Simulation summary

## ordered In₀.₆Ga₀.₄As (C2, no. 5)
r2SCAN results
shortest distance from As to its first shell of neighbours: 2.458 Å
longest distance from As to its first shell of neighbours: 2.646 Å

## C4H4As8 (P21/c)
r2SCAN+D3(BJ) results
shortest distance from As to its first shell of neighbours: 1.931 Å
longest distance from As to its first shell of neighbours: 2.541 Å

## As1 Cl5 (C2/m, no. 12)
HSE06+D3 results
shortest distance from As to its first shell of neighbours: 2.080 Å
longest distance from As to its first shell of neighbours: 2.260 Å

## AsNS2F6 (C2/m), at 8 GPa
HSE06+D3 results
remark: doubtful: two programs disagree under rev-vdW-DF2
shortest distance from As to its first shell of neighbours: 1.731 Å
longest distance from As to its first shell of neighbours: 1.731 Å

## Ru2As3P (Pm)
HSE06 results
shortest distance from As to its first shell of neighbours: 2.396 Å
longest distance from As to its first shell of neighbours: 2.500 Å

## Fr2AsOF5 (I4mm), at 4.5 GPa
HSE06 results
remark: doubtful: two programs disagree under PBEsol
shortest distance from As to its first shell of neighbours: 1.648 Å

## As1 Hg1 In1 (C2/m, no. 12)
PBEsol results
shortest distance from As to its first shell of neighbours: 2.613 Å
longest distance from As to its first shell of neighbours: 3.203 Å

## Li4Sr4As3P (Pm)
HSE06 results
shortest distance from As to its first shell of neighbours: 2.655 Å
longest distance from As to its first shell of neighbours: 3.232 Å